monoclinic CuMgGaTe3 (Cm), (100) slab
functional: r²SCAN+rVV10
remark: may be polar
surface formation energy: 0.52 J/m²

monoclinic Cu4Al3Sb(SO4)8 (C2/m), (100) slab
functional: DFT (r2SCAN)
remark: perhaps lowered by a distortion
surface formation energy: 0.24 J/m²

Cu2ZnSiTe4 (I-4), (102) surface
functional: r²SCAN+rVV10
surface formation energy: 0.57 J/m²

tetragonal Ba4In2Te2S5 (P4/mbm), (211) slab
functional: DFT (r2SCAN)
surface formation energy: 0.52 J/m²

triclinic NaNd3MnTi3O12 (P1), (11-2) slab
functional: DFT (r2SCAN)
remark: may be polar
surface formation energy: 1.26 J/m²

monoclinic Li2SrI4 (C2/m), (100) slab
functional: r²SCAN+rVV10
surface formation energy: 0.15 J/m²

rhombohedral InGeSe (R-3m), (0001) slab
functional: r²SCAN+rVV10
surface formation energy: 0.13 J/m²

rhombohedral Ca2Zn7 (R-3m), (01-15) slab
functional: DFT (r2SCAN)
surface formation energy: 1.00 J/m²

orthorhombic AlTi2O5 (Cmcm), (023) slab
functional: DFT (r2SCAN)
surface formation energy: 0.92 J/m²

FeB-type LaSi (Pnma), (102) surface
functional: DFT (r2SCAN)
surface formation energy: 0.98 J/m²

Sc4Au3Al (R-3m), (01-18) surface
functional: r²SCAN+rVV10
surface formation energy: 1.45 J/m²

cubic Gd2Hf2O7 (Fd-3m), (110) slab
functional: r²SCAN+rVV10
surface formation energy: 1.67 J/m²